DFT results

crystal, system, theory, remark, result
amorphous InGaZnO4 (cooled at 3 K/ps), hydroxyl's O at interstitial H (charge -1; with two electrons trapped on metals), LAK ΔSCF on r2SCAN geometries, "a learned potential made the glass; without the cell's charged background, about 0.2 eV higher per unit of positive charge; some sites may ionize in a larger cell; some sites aren't minima in HSE06; most sites include a lasting rearrangement of the glass; most sites are probably less stable than at charge +1", "mean core-level binding-energy shift ΔE_B of O 1s (3 sites bonded to 1 In and 1 Zn, zero at the O average of the defect-free film) 0.31 eV; mean core-level binding-energy shift ΔE_B of O 1s (3 sites bonded to 1 In and 2 Zn, zero at the O average of the defect-free film) 0.83 eV"
hydroxylated rutile SnO2(110) with 4.7 terminal and 4.7 bridging OH groups per nm², "reaction O-GaMe2* + H2O → O-GaMe(OH)* + CH4 (co-reactant's ligand exchange; following O-H* + GaMe3 → O-GaMe2* + CH4; the grafted Ga is bonded to one O and one OH of the surface), 1.29 nm² cell", transition-state theory on r2SCAN+rVV10, this method missed its lab check on barriers; sensitive to the slab's thickness, log10(k/s⁻¹) from the adsorbed state at 300 °C 3.1; log10(k/s⁻¹) from the adsorbed state at 400 °C 4.7
NH3 on OCH3-functionalized α-cristobalite SiO2(101) (4.9 OCH3 per nm²), "coverage 0.61 per nm², reacted: split into CH5N (with CH3 from the surface, unbound) and H (on O), 1 N-H bond opened", RPBE-D3//r2SCAN+rVV10, not checked against measurements; other products may be lower, adsorption energy of the reacted state relative to the gas-phase molecule (negative if exothermic) -0.84 eV
bare Ir(111) slab, "Ru atom (in O3Ru; bonded to 3 O, and to Ir of the surface) of reacted RuO4 (split into O3Ru (on Ir) and O (on Ir)), coverage 0.98 per nm²", r2SCAN on r2SCAN+rVV10 geometries, other products may be lower, "Q_Bader of Ru (ground state) 1.50 e; final-state partial charge on Ru from Bader analysis, including the charge of the core hole 1.06 e; Bader electrons gained by the adsorbate upon core-hole creation (overestimates the charge transfer) 1.14"